According to r²SCAN, an H on metal at an O vacancy holding two H (charge +2) in amorphous InGaZnO4 (cooled at 3 K/ps) (remark: such values missed their lab check, which had only other elements; a learned potential made the glass; some sites include a lasting rearrangement of the glass) has an absolute ²H quadrupole coupling constant C_Q, averaged over 7 sites of 0.063 MHz, a min. absolute ²H QCC (C_Q, 7 sites) of 0.050 MHz, a largest absolute ²H quadrupole coupling constant C_Q among 7 sites of 0.079 MHz and a variability (1 SD) in the magnitude of the ²H QCC (C_Q) across 7 sites of 0.011 MHz.